[RPBE on r²SCAN geometries] Pd2Si (P-62m), Bi migration by the vacancy mechanism, on Pd's site, paired with a vacancy of Pd (remark: not checked against measurements; the host rearranges differently round the pair and the lone vacancy): solute-vacancy binding energy (positive if they attract) = 0.45 eV
[PBEsol on HSE06 geometries] silicon-I, platinum-tellurium pair (Pt_Si–Te_Si), charge +1, spin 1/2, about Cs symmetry, nucleus: Pt with 3 Si at 2.32 to 2.33 Å and 1 Te at 2.59 Å, part of the defect and with the most spin (remark: transition-metal guests' couplings missed their lab check; much of the isotropic part may be the PAW potential's error; the orbital term is left out, and may be large): isotropic ¹⁹⁵Pt hyperfine coupling a = -62.9 MHz
[LAK on r²SCAN geometries] GaP (F-43m) with Mg on 3.12% of the Ga sites (7.7×10²⁰ cm⁻³), periodic array of neutral dopants, at the undoped r2SCAN lattice, no spin-orbit coupling (remark: not checked against measurements): number of free holes per dopant = 1
[r²SCAN] amorphous oxide of In and Ga in the atomic ratio 3:1, In atom (bonded to 5 O; to 6 O without the defect; 3.60 Å from the defect) at an O vacancy holding two H (charge 0; as two H on metals; the missing O was bonded to 4 In; nearest metals In at 2.2 Å, In at 2.2 Å, In at 2.2 Å, In at 2.4 Å and In at 3.7 Å) (remark: not checked against measurements; a learned potential made the glass; with the core hole its sign may differ): initial-state In 1s binding-energy shift (relative to its element's mean in the defect-free film) = 0.10 eV, initial-state In 1s binding-energy shift (relative to the same atom without the defect) = 0.02 eV
[HISS] beta-gallium oxide (C2/m, no. 12), carbon-hydrogen pair (C_O–H_i), on the O site with 3 Ga neighbours at a mean 1.91 Å, net spin 1 μB at charge 0 and 0 μB at charge -1 (remark: one charge is never the lowest (negative U); the host also self-traps holes; such values missed their lab check): emission width at 0 K (hole capture at charge -1) = 0.56 eV
[HSE] baddeleyite (zirconia), gold-on-zirconium substitution (Au_Zr), charge +2, spin 1/2, about C1 symmetry, nucleus: O with 4 Zr at 2.16 to 2.28 Å, 2.54 Å from the atom with the most spin: principal ¹⁷O hyperfine value (smallest in size) = -1.45 MHz, principal ¹⁷O hyperfine value (middle in size) = -1.51 MHz, principal ¹⁷O hyperfine value (largest in size) = -16.9 MHz, core-polarization part of the isotropic ¹⁷O hyperfine coupling = 4.01 MHz
[PBEsol ΔSCF on r²SCAN+rVV10 geometries] β-Si3N4(0001) with 6.0 NH2 and 6.0 NH per nm², C atom (in a molecule with no bond to the surface; bonded to 2 H and 2 C; one of 2 alike) of intact adsorbed BuOH, coverage 0.67 per nm² (remark: its lab check passed, but had no case like this): core-level C 1s binding energy (from the vacuum level of the adsorbate-free surface, calibrated to one measured line) = 289.24 eV
[HSE] normal Al-O bond near the interface of a-Al2O3 on a-SiO2, 0.1 Å into the amorphous Al2O3 from interface 2, total charge 0, reaction: Al-O + H2 → Al-H + H-O (remark: one path at one site in one model; the bonds that change differ from those named; more than one step, with one saddle converged; not checked against measurements): forward barrier = 1.76 eV, reverse barrier = 1.07 eV
[r²SCAN on HSE06 geometries] ZB indium phosphide, gallium-on-phosphorus substitution (Ga_P), charge +3, spin 1/2, about Cs symmetry, nucleus: In with 4 P at 2.54 to 2.59 Å, 5.72 Å from the atom with the most spin, mean of 2 alike (remark: this charge is never the stable one; the isotropic part lacks core polarization; in a test radical the isotropic part was over 25% off the all-electron value): isotropic ¹¹⁵In hyperfine coupling a = 52.5 MHz, axial ¹¹⁵In hyperfine coupling b (A∥ = a + 2b) = 10.2 MHz
[rev-vdW-DF2] SiHF3 adsorbed on the Pt(111) surface (remark: some starts fell apart, so it may be short-lived): zero-point energy change on adsorption = 0.02 eV, net Bader charge on the adsorbate = -0.03 e, work function change on adsorption (one adsorbate per 1.29 nm²) = -0.46 eV, highest harmonic wavenumber of the adsorbate = 2294 cm-1
[binary-encounter-Bethe (BEB) theory on Hartree-Fock orbitals with an ωB97M-V threshold] gaseous GaH2I, name: dihydridoiodogallium (remark: this method missed its lab check): peak total electron-impact ionization cross section = 9.16 Å²
[rev-vdW-DF2] reaction Al(CH3CH(CH2)CH3)2(hfac)* → Al(CH3CH(CH2)CH3)(hfac)* + CH3CH(CH2)CH3* on Al/Cu-terminated η2-CuAl(001) (axes b < c < a), hfac: hexafluoroacetylacetonate (remark: this method puts whole depositions too far uphill): reaction energy (each species adsorbed separately) = -0.80 eV